DFT results

At the PBE0@PBE level, Mg₃ZnO₄ [P4mm] shows a theoretical band gap of 2.49 eV.